At the r2SCAN on r2SCAN+rVV10 geometries level, a free-standing (100) slab of polar orthorhombic (Pca21) ZrO2 with 6 cation layers (2 Sm_Zr (top cation layer) + 1 V_O per 1×2 cell, cell area 51 Å², clean slab, polar axis ∥ [001]) (remark: not checked against measurements; the doped film is only metastable) shows a Sm dopant solution energy vs. bixbyite Sm2O3 taken in and monoclinic ZrO2 expelled of 0.115 eV per Sm and a Δ(E_vac,near − E_vac,far) on doping (faces near to and far from the dopants) of -1.41 eV.

According to PBEsol on r2SCAN+rVV10 geometries, a free-standing (001) slab of polar orthorhombic (Pca21) HfO2 with 6 cation layers (polar c axis, 1×2 cell, 2 OH⁻ on the P+ face and 2 H⁺ on the P− face, 2 Sm_Hf + 1 V_O per 52 Å² cell, Sm in the outermost cation layer of the P− face) (remark: not checked against measurements) has a Sm dopant solution energy vs. bixbyite Sm2O3 taken in and monoclinic HfO2 expelled of -0.546 eV per Sm.